The (010) surface of SrSnS2 (space group Pmn21) (11.8 Å film) was studied in PBEsol, where its E<sub>surf</sub> equals 0.4 J/m2.
Within r2SCAN+D3(BJ)-ATM+SOC, the GaCu<sub>2</sub>BaS<sub>4</sub>(100) surface (space group I-42m) (t<sub>film</sub> = 6.3 Å) (remark: doubtful: it includes the strain energy of another functional's geometry) is found to have an E<sub>surf</sub> of 0.5 J/m2.
The (101) surface of Zr4NiBi2 (space group I4/mcm) (6.9 Å film) was studied in MACE-MPA-0 (machine-learned potential), where its E<sub>surf</sub> equals 1.3 J/m2.
Within SevenNet-0 (machine-learned potential), the AlIrTh(10-10) surface (space group P-62m) (t<sub>film</sub> = 18.5 Å) is found to have an E<sub>surf</sub> of 1.0 J/m2.
Within HSE06, the Ta<sub>2</sub>CN(11-20) surface (space group P-6m2) (t<sub>film</sub> = 7.4 Å) (remark: doubtful: it includes the strain energy of another functional's geometry) is found to have an E<sub>surf</sub> of 3.0 J/m2.
the Co<sub>2</sub>CdF<sub>6</sub>(10-10) surface (space group P-31m) (t<sub>film</sub> = 17.9 Å) was studied in LDA+U (remark: doubtful: it includes the strain energy of another functional's geometry), where its E<sub>surf</sub> equals 1.2 J/m2.
the W<sub>5</sub>Ta(100) surface (space group C2/m) (t<sub>film</sub> = 14.3 Å) was studied in HSE12s (remark: doubtful: it includes the strain energy of another functional's geometry), where its E<sub>surf</sub> equals 4.6 J/m2.
Within r2SCAN, the (010) surface of LiMgCl2Br (space group P21/m) (7.5 Å film) is found to have an E<sub>surf</sub> of 0.3 J/m2.
the HgCsBrI<sub>2</sub>(001) surface (space group P2<sub>1</sub>/m) (t<sub>film</sub> = 8.2 Å) was studied in HISS (remark: doubtful: it includes the strain energy of another functional's geometry), where its E<sub>surf</sub> equals 0.0 J/m2.
the BeP<sub>2</sub>(001) surface (space group P2<sub>1</sub>/c) (t<sub>film</sub> = 3.4 Å) was studied in HSE06, where its E<sub>surf</sub> equals 0.9 J/m2.
the GeSiC(100) surface (space group I-4m2) (t<sub>film</sub> = 8.3 Å) was studied in r2SCAN, where its E<sub>surf</sub> equals 1.4 J/m2.
Within SG4, the NH<sub>4</sub>At(110) surface (space group P-43m) (t<sub>film</sub> = 15.4 Å) (remark: doubtful: it includes the strain energy of another functional's geometry) is found to have an E<sub>surf</sub> of 0.1 J/m2.
the Cu<sub>2</sub>Ti(100) surface (space group Cmcm) (t<sub>film</sub> = 3.9 Å) was studied in r2SCAN, where its E<sub>surf</sub> equals 2.0 J/m2.
Within HSE06, the ordered W<sub>0.625</sub>Mo<sub>0.375</sub>(10-10) surface (space group R32) (t<sub>film</sub> = 6.1 Å) (remark: doubtful: it includes the strain energy of another functional's geometry) is found to have an E<sub>surf</sub> of 3.8 J/m2.
Within MACE-MPA-0 (machine-learned potential), the (100) surface of Y4SiAs2Se (space group I-4m2) (8.6 Å film) is found to have an E<sub>surf</sub> of 0.7 J/m2.
Within N12, the Mo<sub>4</sub>Ta<sub>3</sub>(0001) surface (space group R-3m) (t<sub>film</sub> = 13.0 Å) (remark: doubtful: it includes the strain energy of another functional's geometry) is found to have an E<sub>surf</sub> of 3.7 J/m2.
the MoBaO<sub>4</sub>(001) surface (space group P2<sub>1</sub>/m) (t<sub>film</sub> = 22.4 Å) was studied in HSE06, where its E<sub>surf</sub> equals 0.2 J/m2.
the TiSe<sub>2</sub>(001) surface (space group Fd-3m) (t<sub>film</sub> = 7.5 Å) was studied in HISS (remark: doubtful: it includes the strain energy of another functional's geometry), where its E<sub>surf</sub> equals 0.4 J/m2.
Within PET-OMAD-S (machine-learned potential), the W<sub>2</sub>TaZrC<sub>4</sub>(010) surface (space group P2<sub>1</sub>/m) (t<sub>film</sub> = 7.8 Å) is found to have an E<sub>surf</sub> of 3.0 J/m2.
the Bi<sub>2</sub>MgBa<sub>2</sub>(110) surface (space group Cmc2<sub>1</sub>) (t<sub>film</sub> = 19.2 Å) was studied in mBEEF (remark: doubtful: it includes the strain energy of another functional's geometry), where its E<sub>surf</sub> equals 0.6 J/m2.
The (100) surface of CsGaH4 (space group Pnma) (4.9 Å film) was studied in HISS+SOC (remark: doubtful: it includes the strain energy of another functional's geometry), where its E<sub>surf</sub> equals 0.1 J/m2.
the PtTe(101) surface (space group P4<sub>2</sub>/mmc) (t<sub>film</sub> = 13.6 Å) was studied in HISS (remark: doubtful: it includes the strain energy of another functional's geometry), where its E<sub>surf</sub> equals 0.7 J/m2.
the Bi<sub>2</sub>Mg<sub>6</sub>N(111) surface (space group Fm-3m) (t<sub>film</sub> = 15.6 Å) was studied in HSE06 (remark: doubtful: it includes the strain energy of another functional's geometry), where its E<sub>surf</sub> equals 0.5 J/m2.
Within PBEsol+SOC, the Cd<sub>3</sub>Gd(10-10) surface (space group P6<sub>3</sub>/mmc) (t<sub>film</sub> = 11.4 Å) is found to have an E<sub>surf</sub> of 1.0 J/m2.